DFT results

1. one Ne atom on suspended 1H-MoS₂ monolayer with a closest-spaced top–bottom pair of S vacancies, at the physisorption minimum: r2SCAN+rVV10 calculated E_g at Γ (79-atom periodic sheet) 1.19 eV